First-principles data

Task: estimate the rev-vdW-DF2 result for the reaction Ti(HBr)NBr* → TiNBr* + HBr* on N/Ti-terminated TiN(100) (remark: freeing the products takes more than this barrier; a reactant or product has no intact minimum).
Answer: length of the breaking Ti-Br bond in the transition state 3.42 Å, absolute value of the transition-state imaginary frequency, frozen slab 24 cm⁻¹, q_ads(TS), net Bader charge -0.53 e and zero-point energy correction to the forward activation energy 0.02 eV